DFT results

formula	space group	theory	average volume per atom [Å3/atom]
AlB3P4	P-43m	DFT (LDA)	13.4